Calculated properties

1. Co3Zn2Ge [P-3m1, #164]: r²SCAN density of states within about 0.2 eV of the Fermi level 0.373 states/eV per atom
2. IrAl2 [Fm-3m], +2% uniaxial strain along [111]: WC density of states within about 0.2 eV of the Fermi level 0.419 states/eV per atom, mean Fermi velocity 8.428 10⁵ m/s
3. ZrSeTe [P3m1]: LAK density of states within about 0.2 eV of the Fermi level 0.188 states/eV per atom
4. diamond cubic Sn: SCAN density of states within about 0.2 eV of the Fermi level 0.073 states/eV per atom
5. PdNiSn4 [P4/mmm], +1.5% uniaxial strain along [001]: GGA-PBEsol density of states within about 0.2 eV of the Fermi level 0.410 states/eV per atom, energy relative to the unstrained cell 1.332 meV/atom, uniaxial stress, positive in tension 1.483 GPa
6. V3In [Cmcm, #63], lattice parameters set to V3Al values: GGA-PBEsol density of states within about 0.2 eV of the Fermi level 0.775 states/eV per atom, shear modulus (Hill average) 80.09 GPa, Young's modulus (Hill average) 215.9 GPa, Poisson's ratio (Hill average) 0.348, longitudinal speed of sound in a polycrystal 6.447 km/s, transverse speed of sound in a polycrystal 3.114 km/s
7. Co2NiIn2 [R3m, #160]: PBEsol+SOC density of states within about 0.2 eV of the Fermi level 1.310 states/eV per atom, largest spin moment on one atom 1.517 μB, largest orbital moment on one atom, in size 0.115 μB
8. Ni2CuZn [Fm-3m, #225], lattice parameters set to Ni2CuSn values: DFT-LDA density of states within about 0.2 eV of the Fermi level 0.339 states/eV per atom, mean Fermi velocity 5.240 10⁵ m/s, largest spin moment on one atom 0.000 μB
9. MoRu3Ni2 [Amm2, #38]: HSE (remark: doubtful: the k-mesh, or the interpolation on it, may be too coarse) density of states within about 0.2 eV of the Fermi level 0.702 states/eV per atom
10. Mn5Ru [Amm2, #38]: r²SCAN+rVV10 density of states within about 0.2 eV of the Fermi level 1.182 states/eV per atom
11. GeBiSe [C2/m, #12], lattice parameters set to GeSbSe values: DFT-LDA density of states within about 0.2 eV of the Fermi level 0.188 states/eV per atom
12. Mn4CuPdNi2 [Cmmm], at 10 GPa: GGA-PBEsol density of states within about 0.2 eV of the Fermi level 1.295 states/eV per atom, spin polarisation near the Fermi level 31.77 %, largest spin moment on one atom 1.558 μB
13. Pd2AsTe [P-6m2, #187]: r²SCAN+D3(BJ)-ATM+SOC density of states within about 0.2 eV of the Fermi level 0.526 states/eV per atom, mean Fermi velocity 5.834 10⁵ m/s
14. SrHg2InBi [C2/m, #12], biaxially strained by +1% in the (010) plane: HSE (remark: doubtful) density of states within about 0.2 eV of the Fermi level 0.137 states/eV per atom
15. Rh3Ni [P6_3/mmc, #194], P = 8 GPa: PBEsol+SOC density of states within about 0.2 eV of the Fermi level 1.489 states/eV per atom, largest spin moment on one atom 0.825 μB, largest orbital moment on one atom, in size 0.041 μB
16. HCl [Fm-3m, #225], P = 1.5 GPa: DFT-LDA density of states within about 0.2 eV of the Fermi level 0.297 states/eV per atom, mean Fermi velocity 3.487 10⁵ m/s, enthalpy relative to the Pnma structure 958.9 meV/atom